Relaxed structures from a DFT study of Cu on Nb's site at the 1/2⟨111⟩ edge dislocation in Nb (Im-3m)

They can include metastable forms and reference structures, such as a clean host or a free molecule. Learned potentials proposed many of the starting structures, and made any amorphous part.

The defect in the dipole's cell (CuNb413), relaxed in PBEsol with the first 230 atoms held:
414
Lattice="32.6508 0 0 0.5205 27.8185 -2.6723 0 0 8.0168" pbc="T T T"
Nb 3.41 17.716 -1.375
Nb 6.192 17.789 -1.361
Nb 11.879 22.409 -1.353
Nb 11.954 26.943 -1.353
Nb 9.033 27.004 -1.351
Nb 8.995 17.804 -1.336
Nb 11.789 17.762 -1.32
Nb 6.155 22.422 -1.344
Nb 9.017 22.437 -1.348
Nb 3.171 26.859 -1.346
Nb 6.121 26.969 -1.348
Nb 3.302 5.685 -0.053
Nb 6.39 5.885 -0.086
Nb 15.481 1.141 0.003
Nb 3.584 1.307 -0.032
Nb 12.477 1.31 0.004
Nb 6.557 1.438 -0.029
Nb 9.505 1.443 -0.002
Nb 21.5 5.403 -0.008
Nb 27.224 5.407 -0.016
Nb 18.624 5.462 0.002
Nb 30.104 5.469 -0.021
Nb 0.351 5.561 -0.037
Nb 15.724 5.557 0.021
Nb 12.765 5.692 0.037
Nb 21.573 10.046 -0.038
Nb 24.371 10.016 -0.019
Nb 27.172 10.042 0.006
Nb 18.805 10.137 -0.041
Nb 29.946 10.129 0.016
Nb 16.091 10.279 -0.03
Nb 32.67 10.267 0.012
Nb 2.693 10.448 0
Nb 13.425 10.468 -0.014
Nb 5.356 10.669 -0.003
Nb 10.761 10.688 -0.009
Nb 8.059 10.792 -0.005
Nb 2.559 15.285 -0.034
Nb 13.566 15.306 0.016
Nb 5.293 15.411 -0.029
Nb 10.831 15.423 0.014
Nb 8.061 15.461 -0.008
Nb 5.227 20.105 -0.019
Nb 8.063 20.132 -0.009
Nb 10.899 20.116 -0.001
Nb 13.72 20.061 -0.001
Nb 13.863 24.626 -0.031
Nb 5.172 24.683 -0.001
Nb 8.065 24.728 -0.011
Nb 10.952 24.707 -0.021
Nb 9.659 5.895 0.06
Nb 4.67 8.166 1.25
Nb 7.227 8.385 1.241
Nb 17.57 3.249 1.349
Nb 32.135 3.3 1.299
Nb 2.482 3.455 1.286
Nb 5.515 3.633 1.29
Nb 8.533 3.694 1.328
Nb 20.587 7.726 1.312
Nb 23.418 7.691 1.316
Nb 26.255 7.699 1.328
Nb 29.085 7.746 1.334
Nb 17.778 7.8 1.318
Nb 31.895 7.833 1.331
Nb 15.009 7.916 1.344
Nb 2.006 7.959 1.305
Nb 17.977 12.588 1.302
Nb 31.684 12.628 1.341
Nb 1.711 12.812 1.332
Nb 15.299 12.77 1.318
Nb 4.395 12.996 1.317
Nb 12.624 12.958 1.338
Nb 7.131 13.103 1.322
Nb 9.905 13.091 1.343
Nb 4.333 17.747 1.3
Nb 7.125 17.8 1.319
Nb 9.928 17.796 1.343
Nb 4.239 22.39 1.33
Nb 7.11 22.431 1.327
Nb 9.97 22.432 1.323
Nb 12.837 22.391 1.317
Nb 4.16 26.903 1.324
Nb 12.938 26.906 1.319
Nb 7.095 26.991 1.324
Nb 10.002 26.994 1.32
Nb 14.587 3.4 1.363
Nb 11.556 3.588 1.361
Nb 12.324 8.103 1.392
Nb 9.76 8.363 1.449
Nb 12.713 17.734 1.354
Nb 1.583 1.199 2.643
Nb 4.579 1.356 2.639
Nb 7.54 1.46 2.65
Nb 31.067 5.497 2.647
Nb 1.327 5.598 2.631
Nb 4.307 5.744 2.611
Nb 7.445 5.911 2.619
Nb 22.504 10.029 2.639
Nb 19.723 10.1 2.63
Nb 16.988 10.227 2.637
Nb 3.465 15.334 2.638
Nb 6.213 15.436 2.649
Nb 11.918 24.685 2.648
Nb 13.477 1.254 2.675
Nb 10.491 1.409 2.674
Nb 19.585 5.438 2.669
Nb 22.454 5.392 2.662
Nb 28.182 5.424 2.655
Nb 16.697 5.521 2.687
Nb 13.761 5.641 2.702
Nb 10.708 5.841 2.738
Nb 25.306 10.019 2.662
Nb 28.101 10.064 2.683
Nb 30.86 10.171 2.688
Nb 0.913 10.322 2.68
Nb 14.311 10.4 2.653
Nb 3.578 10.52 2.668
Nb 11.655 10.622 2.663
Nb 6.257 10.727 2.669
Nb 8.96 10.781 2.669
Nb 14.467 15.253 2.684
Nb 11.748 15.392 2.689
Nb 8.987 15.458 2.673
Nb 6.172 20.118 2.656
Nb 9.008 20.131 2.667
Nb 11.842 20.102 2.672
Nb 6.139 24.705 2.668
Nb 9.026 24.729 2.659
Nb 5.519 8.267 3.889
Nb 0.478 3.348 3.967
Nb 15.587 3.345 4.031
Nb 3.492 3.516 3.958
Nb 12.568 3.525 4.036
Nb 6.523 3.672 3.973
Nb 9.539 3.677 4.014
Nb 21.529 7.71 3.985
Nb 24.364 7.689 3.992
Nb 27.2 7.711 4.003
Nb 18.711 7.77 3.987
Nb 30.025 7.771 4.008
Nb 0.172 7.871 3.996
Nb 15.926 7.873 4.006
Nb 2.905 8.016 3.965
Nb 13.208 8.029 4.043
Nb 8.07 8.384 3.988
Nb 16.19 12.708 3.986
Nb 32.579 12.689 4.011
Nb 2.602 12.876 4
Nb 13.518 12.897 4.004
Nb 5.299 13.046 3.986
Nb 8.057 13.111 4.001
Nb 10.819 13.059 4.019
Nb 13.632 17.699 4.026
Nb 5.261 17.772 3.977
Nb 8.06 17.805 4
Nb 10.86 17.782 4.021
Nb 5.198 22.408 4.001
Nb 8.063 22.436 3.999
Nb 10.923 22.423 3.994
Nb 5.144 26.94 3.997
Nb 13.928 26.86 3.991
Nb 8.065 27.003 3.995
Nb 10.976 26.972 3.992
Nb 10.613 8.295 4.126
Nb 14.479 1.197 5.348
Nb 2.585 1.254 5.315
Nb 5.571 1.402 5.312
Nb 11.483 1.362 5.349
Nb 8.523 1.462 5.334
Nb 20.543 5.418 5.339
Nb 26.268 5.395 5.329
Nb 29.142 5.445 5.326
Nb 32.032 5.528 5.313
Nb 2.31 5.639 5.299
Nb 5.342 5.82 5.266
Nb 23.437 10.02 5.318
Nb 26.24 10.027 5.343
Nb 20.645 10.069 5.304
Nb 17.893 10.18 5.306
Nb 15.199 10.337 5.321
Nb 1.804 10.383 5.349
Nb 12.541 10.544 5.335
Nb 4.464 10.599 5.34
Nb 9.86 10.743 5.339
Nb 7.158 10.771 5.339
Nb 1.658 15.23 5.313
Nb 4.376 15.377 5.312
Nb 7.136 15.454 5.328
Nb 4.285 20.088 5.324
Nb 7.117 20.128 5.332
Nb 9.954 20.126 5.343
Nb 12.782 20.083 5.344
Nb 4.203 24.656 5.346
Nb 7.102 24.72 5.337
Nb 9.988 24.722 5.328
Nb 12.888 24.658 5.317
Nb 17.661 5.49 5.352
Nb 14.746 5.596 5.37
Nb 11.752 5.76 5.393
Nb 8.58 5.912 5.356
Nb 29.026 10.093 5.359
Nb 31.768 10.217 5.36
Nb 15.363 15.196 5.351
Nb 9.91 15.445 5.353
Nb 12.66 15.353 5.362
Nb 1.477 3.4 6.634
Nb 4.504 3.579 6.631
Nb 3.794 8.084 6.621
Nb 6.368 8.347 6.551
Nb 16.581 3.294 6.699
Nb 13.58 3.459 6.709
Nb 10.547 3.64 6.699
Nb 7.53 3.692 6.659
Nb 19.647 7.746 6.658
Nb 22.473 7.699 6.658
Nb 25.31 7.691 6.669
Nb 28.143 7.726 6.677
Nb 16.848 7.834 6.669
Nb 30.961 7.8 6.679
Nb 1.093 7.912 6.66
Nb 14.101 7.968 6.701
Nb 8.903 8.386 6.742
Nb 17.082 12.647 6.652
Nb 0.82 12.751 6.68
Nb 14.409 12.833 6.669
Nb 3.497 12.938 6.667
Nb 11.725 13.014 6.689
Nb 6.211 13.083 6.66
Nb 8.982 13.107 6.681
Nb 11.458 8.194 6.768
Nb 22.592 17.107 -1.359
Nb 27.975 17.185 -1.351
Nb 19.915 17.307 -1.357
Nb 30.642 17.414 -1.354
Nb 0.673 17.588 -1.371
Nb 23.746 21.942 -1.424
Nb 20.652 22.08 -1.412
Nb 17.677 22.239 -1.389
Nb 14.762 22.342 -1.367
Nb 20.925 26.481 -1.367
Nb 17.929 26.642 -1.364
Nb 14.926 26.808 -1.356
Nb 25.28 17.085 -1.345
Nb 17.252 17.504 -1.339
Nb 14.549 17.659 -1.321
Nb 30.075 22.163 -1.293
Nb 33.031 22.282 -1.322
Nb 3.276 22.369 -1.34
Nb 23.898 26.358 -1.347
Nb 26.843 26.414 -1.348
Nb 29.814 26.539 -1.33
Nb 32.82 26.704 -1.336
Nb 26.999 21.958 -1.24
Nb 21.859 19.542 -0.152
Nb 19.247 19.815 -0.061
Nb 19.85 24.308 -0.057
Nb 24.354 0.826 -0.013
Nb 21.444 0.858 -0.005
Nb 27.266 0.866 -0.019
Nb 18.484 0.977 -0.003
Nb 30.229 0.986 -0.02
Nb 0.58 1.144 -0.028
Nb 24.361 5.386 -0.013
Nb 24.38 14.736 -0.017
Nb 21.631 14.783 -0.032
Nb 27.131 14.77 -0.003
Nb 18.933 14.948 -0.019
Nb 29.839 14.918 -0.008
Nb 16.257 15.135 0
Nb 32.519 15.109 -0.023
Nb 24.408 19.591 -0.023
Nb 29.537 19.775 0.045
Nb 32.26 19.935 -0.002
Nb 2.404 20.042 -0.021
Nb 16.516 19.962 -0.02
Nb 25.864 24.144 -0.005
Nb 22.869 24.152 -0.038
Nb 28.882 24.26 0.028
Nb 31.916 24.447 0.023
Nb 16.828 24.494 -0.048
Nb 2.244 24.589 0.009
Nb 26.96 19.486 0.126
Nb 21.698 21.982 1.235
Nb 20.501 3.143 1.341
Nb 23.396 3.097 1.33
Nb 26.284 3.111 1.316
Nb 29.19 3.184 1.306
Nb 20.694 12.445 1.296
Nb 23.451 12.375 1.311
Nb 26.217 12.386 1.331
Nb 28.97 12.471 1.346
Nb 23.494 17.1 1.308
Nb 26.176 17.118 1.329
Nb 20.801 17.222 1.319
Nb 28.868 17.256 1.321
Nb 18.139 17.443 1.326
Nb 31.536 17.474 1.314
Nb 1.58 17.634 1.297
Nb 15.456 17.611 1.348
Cu 24.895 22.003 1.319
Nb 18.648 22.19 1.274
Nb 1.352 22.315 1.344
Nb 15.722 22.312 1.298
Nb 24.873 26.332 1.325
Nb 21.931 26.409 1.315
Nb 27.817 26.423 1.333
Nb 18.938 26.58 1.308
Nb 30.81 26.591 1.339
Nb 1.17 26.758 1.331
Nb 15.927 26.754 1.314
Nb 28.044 22.006 1.404
Nb 31.081 22.201 1.365
Nb 22.705 19.45 2.518
Nb 22.541 14.752 2.644
Nb 19.827 14.885 2.647
Nb 0.762 15.169 2.645
Nb 20.141 19.747 2.589
Nb 17.435 19.918 2.64
Nb 23.878 24.129 2.647
Nb 20.863 24.244 2.614
Nb 17.825 24.436 2.618
Nb 14.844 24.586 2.636
Nb 22.418 0.83 2.668
Nb 25.327 0.823 2.655
Nb 19.476 0.926 2.67
Nb 28.254 0.899 2.656
Nb 31.227 1.037 2.652
Nb 16.485 1.083 2.673
Nb 25.315 5.388 2.658
Nb 25.295 14.738 2.66
Nb 28.039 14.808 2.671
Nb 30.733 14.983 2.659
Nb 17.148 15.074 2.666
Nb 25.249 19.593 2.687
Nb 30.438 19.839 2.697
Nb 0.534 19.975 2.661
Nb 14.655 20.033 2.667
Nb 3.342 20.069 2.651
Nb 26.872 24.161 2.684
Nb 29.893 24.324 2.699
Nb 32.912 24.501 2.69
Nb 3.225 24.626 2.677
Nb 27.81 19.569 2.787
Nb 22.744 21.937 3.884
Nb 19.655 22.149 3.931
Nb 21.469 3.118 4.008
Nb 24.357 3.089 3.995
Nb 27.246 3.126 3.984
Nb 18.554 3.205 4.017
Nb 30.163 3.213 3.979
Nb 21.609 12.41 3.971
Nb 24.373 12.368 3.99
Nb 27.138 12.405 4.01
Nb 18.878 12.535 3.971
Nb 29.881 12.517 4.018
Nb 24.392 17.075 3.984
Nb 27.077 17.13 3.998
Nb 21.696 17.156 3.991
Nb 29.756 17.339 3.998
Nb 19.03 17.381 3.995
Nb 32.427 17.533 3.981
Nb 16.358 17.562 4.013
Nb 2.49 17.68 3.969
Nb 29.083 22.099 4.049
Nb 32.049 22.248 4.029
Nb 2.312 22.344 4.01
Nb 16.695 22.276 3.962
Nb 13.798 22.368 3.985
Nb 22.902 26.405 3.995
Nb 25.845 26.361 3.995
Nb 19.934 26.527 3.978
Nb 28.82 26.493 4.014
Nb 16.928 26.698 3.982
Nb 31.819 26.65 4.012
Nb 2.171 26.809 4.001
Nb 26.017 21.943 4.072
Nb 23.575 19.46 5.228
Nb 21.011 19.674 5.226
Nb 23.383 0.82 5.337
Nb 26.293 0.835 5.325
Nb 20.458 0.889 5.337
Nb 29.236 0.936 5.325
Nb 17.485 1.029 5.342
Nb 32.227 1.088 5.32
Nb 23.407 5.387 5.333
Nb 23.458 14.733 5.325
Nb 26.215 14.745 5.334
Nb 20.725 14.827 5.313
Nb 28.943 14.855 5.343
Nb 18.04 15.013 5.333
Nb 31.625 15.049 5.325
Nb 18.347 19.873 5.297
Nb 1.466 20.013 5.328
Nb 15.589 20 5.333
Nb 24.871 24.121 5.33
Nb 21.876 24.195 5.288
Nb 18.835 24.382 5.286
Nb 15.834 24.542 5.303
Nb 26.087 19.471 5.443
Nb 28.656 19.707 5.421
Nb 31.341 19.894 5.357
Nb 27.867 24.209 5.373
Nb 30.908 24.396 5.372
Nb 1.256 24.546 5.357
Nb 31.146 3.254 6.646
Nb 22.53 12.388 6.649
Nb 19.783 12.485 6.641
Nb 22.43 3.105 6.677
Nb 25.318 3.099 6.662
Nb 19.527 3.176 6.689
Nb 28.215 3.151 6.652
Nb 25.297 12.372 6.669
Nb 28.057 12.432 6.688
Nb 30.783 12.57 6.689

The defect in the dipole's cell (CuNb413), relaxed in PBEsol with the first 230 atoms held:
414
Lattice="32.6508 0 0 0.5205 27.8185 -2.6723 0 0 8.0168" pbc="T T T"
Nb 25.284 17.039 -1.354
Nb 22.582 17.095 -1.353
Nb 23.793 21.912 -1.389
Nb 20.648 22.086 -1.402
Nb 17.668 22.239 -1.383
Nb 23.89 26.363 -1.35
Nb 20.927 26.477 -1.362
Nb 17.927 26.644 -1.361
Nb 14.924 26.809 -1.356
Nb 19.906 17.304 -1.349
Nb 17.246 17.505 -1.334
Nb 26.84 26.405 -1.327
Nb 3.302 5.685 -0.053
Nb 6.39 5.885 -0.086
Nb 21.847 19.557 -0.133
Nb 19.237 19.814 -0.052
Nb 19.835 24.319 -0.05
Nb 24.354 0.816 -0.009
Nb 21.44 0.858 -0.006
Nb 27.271 0.87 -0.011
Nb 18.482 0.978 -0.004
Nb 15.481 1.141 0.003
Nb 12.477 1.31 0.004
Nb 21.5 5.403 -0.008
Nb 24.36 5.384 -0.013
Nb 27.224 5.407 -0.016
Nb 18.624 5.462 0.002
Nb 30.104 5.469 -0.021
Nb 0.351 5.561 -0.037
Nb 15.724 5.557 0.021
Nb 12.765 5.692 0.037
Nb 21.573 10.046 -0.038
Nb 24.371 10.016 -0.019
Nb 27.172 10.042 0.006
Nb 18.805 10.137 -0.041
Nb 29.946 10.129 0.016
Nb 16.091 10.279 -0.03
Nb 13.425 10.468 -0.014
Nb 24.377 14.71 -0.019
Nb 21.621 14.776 -0.034
Nb 27.14 14.761 -0.001
Nb 18.927 14.946 -0.017
Nb 16.256 15.135 0.001
Nb 24.396 19.438 -0.031
Nb 25.882 24.14 0.009
Nb 22.866 24.154 -0.032
Nb 16.822 24.494 -0.044
Nb 9.659 5.895 0.06
Nb 4.67 8.166 1.25
Nb 7.227 8.385 1.241
Nb 20.5 3.145 1.339
Nb 23.394 3.094 1.328
Nb 26.281 3.11 1.319
Nb 17.57 3.249 1.349
Nb 29.187 3.184 1.31
Nb 32.135 3.3 1.299
Nb 2.482 3.455 1.286
Nb 5.515 3.633 1.29
Nb 8.533 3.694 1.328
Nb 20.587 7.726 1.312
Nb 23.418 7.691 1.316
Nb 26.255 7.699 1.328
Nb 29.085 7.746 1.334
Nb 17.778 7.8 1.318
Nb 31.895 7.833 1.331
Nb 15.009 7.916 1.344
Nb 2.006 7.959 1.305
Nb 20.691 12.442 1.295
Nb 23.449 12.367 1.309
Nb 26.223 12.377 1.333
Nb 28.975 12.471 1.346
Nb 17.977 12.588 1.302
Nb 15.299 12.77 1.318
Nb 23.482 17.05 1.316
Nb 26.185 17.077 1.317
Nb 20.791 17.225 1.321
Nb 18.135 17.444 1.333
Nb 24.929 21.908 1.348
Nb 21.684 22.006 1.252
Nb 18.651 22.197 1.285
Nb 21.92 26.427 1.311
Nb 24.873 26.358 1.333
Nb 27.831 26.449 1.347
Nb 18.929 26.586 1.311
Nb 15.924 26.755 1.314
Nb 14.587 3.4 1.363
Nb 11.556 3.588 1.361
Nb 12.324 8.103 1.392
Nb 9.76 8.363 1.449
Nb 22.695 19.476 2.53
Nb 31.067 5.497 2.647
Nb 1.327 5.598 2.631
Nb 4.307 5.744 2.611
Nb 7.445 5.911 2.619
Nb 22.504 10.029 2.639
Nb 19.723 10.1 2.63
Nb 16.988 10.227 2.637
Nb 22.532 14.739 2.639
Nb 19.82 14.884 2.649
Nb 20.125 19.745 2.602
Nb 17.428 19.921 2.644
Nb 20.848 24.253 2.623
Nb 17.82 24.44 2.623
Nb 22.415 0.834 2.666
Nb 25.322 0.824 2.663
Nb 19.474 0.93 2.667
Nb 28.252 0.904 2.662
Nb 16.484 1.085 2.673
Nb 13.477 1.254 2.675
Nb 19.585 5.438 2.669
Nb 22.454 5.392 2.662
Nb 25.314 5.388 2.658
Nb 28.182 5.424 2.655
Nb 16.697 5.521 2.687
Nb 13.761 5.641 2.702
Nb 10.708 5.841 2.738
Nb 25.306 10.019 2.662
Nb 28.101 10.064 2.683
Nb 30.86 10.171 2.688
Nb 14.311 10.4 2.653
Nb 11.655 10.622 2.663
Nb 25.303 14.714 2.66
Nb 17.146 15.073 2.667
Nb 25.23 19.433 2.723
Nb 23.873 24.131 2.653
Nb 26.89 24.174 2.693
Nb 5.519 8.267 3.889
Nb 22.733 21.94 3.919
Nb 21.468 3.121 4.008
Nb 24.356 3.092 3.997
Nb 27.246 3.13 3.988
Nb 18.552 3.208 4.018
Nb 30.165 3.218 3.98
Nb 0.478 3.348 3.967
Nb 15.587 3.345 4.031
Nb 12.568 3.525 4.036
Nb 6.523 3.672 3.973
Nb 9.539 3.677 4.014
Nb 21.529 7.71 3.985
Nb 24.364 7.689 3.992
Nb 27.2 7.711 4.003
Nb 18.711 7.77 3.987
Nb 30.025 7.771 4.008
Nb 0.172 7.871 3.996
Nb 15.926 7.873 4.006
Nb 2.905 8.016 3.965
Nb 13.208 8.029 4.043
Nb 8.07 8.384 3.988
Nb 21.606 12.408 3.969
Nb 24.373 12.36 3.989
Nb 27.144 12.4 4.012
Nb 18.876 12.534 3.97
Nb 16.19 12.708 3.986
Nb 24.383 17.029 3.989
Nb 21.682 17.154 3.994
Nb 19.022 17.378 4
Nb 16.354 17.561 4.016
Nb 19.643 22.148 3.95
Nb 16.693 22.278 3.967
Nb 22.907 26.388 3.986
Nb 25.856 26.374 4.014
Nb 19.931 26.53 3.982
Nb 16.925 26.699 3.984
Nb 10.613 8.295 4.126
Nb 26.003 21.923 4.066
Nb 23.555 19.439 5.239
Nb 20.999 19.66 5.246
Nb 23.385 0.819 5.338
Nb 26.294 0.843 5.334
Nb 20.46 0.89 5.339
Nb 29.24 0.946 5.333
Nb 17.484 1.03 5.343
Nb 14.479 1.197 5.348
Nb 20.543 5.418 5.339
Nb 23.407 5.386 5.333
Nb 26.268 5.395 5.329
Nb 29.142 5.445 5.326
Nb 32.032 5.528 5.313
Nb 2.31 5.639 5.299
Nb 5.342 5.82 5.266
Nb 23.437 10.02 5.318
Nb 26.24 10.027 5.343
Nb 20.645 10.069 5.304
Nb 17.893 10.18 5.306
Nb 15.199 10.337 5.321
Nb 12.541 10.544 5.335
Nb 23.452 14.719 5.317
Nb 26.226 14.729 5.34
Nb 20.717 14.826 5.315
Nb 18.036 15.011 5.334
Nb 18.34 19.873 5.304
Nb 24.876 24.126 5.34
Nb 21.859 24.197 5.301
Nb 18.825 24.383 5.294
Nb 15.83 24.543 5.306
Nb 17.661 5.49 5.352
Nb 14.746 5.596 5.37
Nb 11.752 5.76 5.393
Nb 8.58 5.912 5.356
Nb 29.026 10.093 5.359
Nb 31.768 10.217 5.36
Nb 26.088 19.455 5.444
Nb 31.147 3.257 6.648
Nb 1.477 3.4 6.634
Nb 3.794 8.084 6.621
Nb 6.368 8.347 6.551
Nb 22.526 12.383 6.646
Nb 19.78 12.485 6.64
Nb 22.432 3.104 6.676
Nb 25.318 3.097 6.667
Nb 19.529 3.174 6.687
Nb 28.215 3.155 6.657
Nb 16.581 3.294 6.699
Nb 13.58 3.459 6.709
Nb 10.547 3.64 6.699
Nb 7.53 3.692 6.659
Nb 19.647 7.746 6.658
Nb 22.473 7.699 6.658
Nb 25.31 7.691 6.669
Nb 28.143 7.726 6.677
Nb 16.848 7.834 6.669
Nb 30.961 7.8 6.679
Nb 1.093 7.912 6.66
Nb 14.101 7.968 6.701
Nb 8.903 8.386 6.742
Nb 25.299 12.364 6.67
Nb 28.062 12.431 6.688
Nb 17.082 12.647 6.652
Nb 14.409 12.833 6.669
Nb 11.458 8.194 6.768
Nb 27.981 17.2 -1.357
Nb 30.642 17.418 -1.37
Nb 0.691 17.598 -1.378
Nb 3.421 17.732 -1.371
Nb 6.183 17.804 -1.351
Nb 14.755 22.344 -1.362
Nb 11.95 26.941 -1.353
Nb 9.029 26.997 -1.352
Nb 14.545 17.658 -1.318
Nb 8.984 17.808 -1.332
Nb 11.787 17.764 -1.316
Nb 27.056 21.978 -1.278
Nb 30.113 22.167 -1.316
Nb 3.302 22.339 -1.334
Nb 33.064 22.264 -1.327
Nb 6.145 22.402 -1.336
Nb 9.001 22.424 -1.342
Nb 11.872 22.406 -1.35
Nb 29.828 26.546 -1.328
Nb 32.834 26.704 -1.332
Nb 3.174 26.852 -1.345
Nb 6.12 26.965 -1.35
Nb 30.234 0.992 -0.014
Nb 0.583 1.144 -0.024
Nb 3.586 1.306 -0.03
Nb 6.559 1.435 -0.032
Nb 9.505 1.443 -0.004
Nb 32.671 10.271 0.012
Nb 2.694 10.452 0.001
Nb 5.356 10.672 -0.003
Nb 10.759 10.691 -0.009
Nb 8.058 10.795 -0.006
Nb 29.844 14.926 -0.016
Nb 32.522 15.12 -0.029
Nb 2.568 15.304 -0.031
Nb 13.563 15.308 0.017
Nb 5.292 15.424 -0.028
Nb 10.824 15.432 0.015
Nb 8.048 15.481 -0.012
Nb 29.543 19.786 0.02
Nb 32.258 19.931 -0.016
Nb 2.423 20.036 -0.027
Nb 16.509 19.963 -0.016
Cu 5.23 20.097 -0.019
Nb 8.046 20.127 -0.007
Nb 10.905 20.113 0.006
Nb 13.715 20.062 0.002
Nb 28.919 24.283 0.027
Nb 31.945 24.449 0.02
Nb 2.269 24.569 0.008
Nb 13.857 24.625 -0.03
Nb 5.172 24.665 -0.001
Nb 8.046 24.705 -0.013
Nb 10.938 24.699 -0.02
Nb 26.941 19.526 0.101
Nb 31.685 12.631 1.34
Nb 1.712 12.82 1.331
Nb 4.395 13.003 1.317
Nb 12.622 12.962 1.338
Nb 7.131 13.112 1.32
Nb 9.902 13.095 1.34
Nb 28.869 17.277 1.315
Nb 31.531 17.483 1.3
Nb 1.589 17.639 1.29
Nb 15.454 17.613 1.35
Nb 4.34 17.762 1.287
Nb 7.108 17.821 1.312
Nb 9.908 17.807 1.344
Nb 1.372 22.301 1.333
Nb 15.72 22.312 1.303
Nb 4.251 22.372 1.321
Nb 7.09 22.406 1.322
Nb 9.945 22.415 1.325
Nb 12.826 22.391 1.323
Nb 30.829 26.601 1.343
Nb 1.183 26.758 1.334
Nb 4.162 26.901 1.325
Nb 12.932 26.902 1.319
Nb 7.092 26.984 1.32
Nb 9.997 26.987 1.317
Nb 12.709 17.735 1.36
Nb 28.1 22.057 1.376
Nb 31.098 22.207 1.354
Nb 1.585 1.196 2.645
Nb 4.58 1.354 2.639
Nb 7.54 1.457 2.648
Nb 0.761 15.179 2.641
Nb 3.462 15.333 2.647
Nb 6.204 15.456 2.641
Nb 0.558 19.971 2.638
Nb 3.359 20.058 2.612
Nb 14.837 24.586 2.638
Nb 31.233 1.037 2.653
Nb 10.488 1.404 2.675
Nb 0.914 10.323 2.68
Nb 3.578 10.526 2.67
Nb 6.257 10.729 2.668
Nb 8.959 10.785 2.667
Nb 28.048 14.808 2.668
Nb 30.736 14.991 2.651
Nb 14.463 15.256 2.685
Nb 11.743 15.399 2.69
Nb 8.987 15.461 2.675
Nb 27.786 19.627 2.743
Nb 30.438 19.847 2.681
Nb 14.649 20.034 2.672
Nb 6.159 20.112 2.653
Nb 8.996 20.127 2.661
Nb 11.833 20.101 2.68
Nb 29.932 24.345 2.699
Nb 32.939 24.498 2.687
Nb 3.23 24.628 2.684
Nb 6.128 24.684 2.66
Nb 9.02 24.728 2.664
Nb 11.909 24.68 2.65
Nb 3.493 3.516 3.957
Nb 29.884 12.52 4.018
Nb 32.581 12.694 4.011
Nb 2.603 12.883 4.001
Nb 13.517 12.899 4.004
Nb 5.299 13.053 3.987
Nb 8.055 13.118 3.999
Nb 10.816 13.064 4.017
Nb 27.089 17.133 3.987
Nb 29.756 17.354 3.983
Nb 32.432 17.541 3.969
Nb 2.513 17.697 3.962
Nb 13.63 17.702 4.03
Nb 5.26 17.78 3.976
Nb 8.034 17.823 4.006
Nb 10.85 17.787 4.025
Nb 29.114 22.118 4.036
Nb 32.083 22.242 4.021
Nb 2.349 22.322 4
Nb 5.198 22.389 4.001
Nb 8.032 22.415 4.006
Nb 10.908 22.418 3.998
Nb 13.791 22.368 3.989
Nb 28.827 26.497 4.018
Nb 31.832 26.655 4.014
Nb 2.184 26.807 4.003
Nb 5.144 26.938 3.996
Nb 13.926 26.859 3.991
Nb 8.058 26.996 3.993
Nb 10.97 26.968 3.991
Nb 32.231 1.093 5.323
Nb 2.585 1.252 5.317
Nb 5.572 1.402 5.31
Nb 11.481 1.36 5.348
Nb 8.522 1.459 5.331
Nb 1.805 10.385 5.349
Nb 4.465 10.601 5.341
Nb 9.859 10.744 5.338
Nb 7.158 10.777 5.337
Nb 28.95 14.865 5.335
Nb 31.629 15.056 5.32
Nb 1.656 15.235 5.309
Nb 4.386 15.396 5.32
Nb 7.139 15.451 5.32
Nb 31.35 19.893 5.338
Nb 1.483 20.004 5.328
Nb 15.584 20.002 5.337
Nb 4.297 20.081 5.325
Nb 12.777 20.084 5.347
Nb 7.1 24.719 5.329
Nb 9.977 24.714 5.329
Nb 12.88 24.656 5.318
Nb 15.362 15.197 5.351
Nb 12.657 15.356 5.363
Nb 9.907 15.452 5.353
Nb 28.656 19.714 5.384
Nb 7.1 20.12 5.367
Nb 9.932 20.122 5.359
Nb 27.906 24.223 5.37
Nb 30.94 24.399 5.368
Nb 1.271 24.549 5.351
Nb 4.21 24.634 5.356
Nb 4.505 3.578 6.63
Nb 30.787 12.575 6.689
Nb 0.82 12.754 6.681
Nb 3.497 12.947 6.668
Nb 11.723 13.015 6.689
Nb 6.212 13.089 6.66
Nb 8.981 13.114 6.68
